{"formula": "(11-20) Cs4BaI6 surface", "sg": "R-3c, no. 167", "xc": "r²SCAN+rVV10", "E_surf [J/m^2]": 0.15}
{"formula": "Sr23CuHf4O32", "sg": "Cm, no. 8", "xc": "r²SCAN0", "remark": "the magnetic order is undecided", "net spin moment [μ_B/atom]": 0.02}
{"formula": "(101) zinc thiogallate surface", "sg": "P-42m, no. 111", "xc": "r2SCAN", "ionisation energy [eV]": 6.46}
{"formula": "(121) Y2Zn3 surface", "sg": "Immm, no. 71", "xc": "r2SCAN", "work function φ [eV]": 3.53}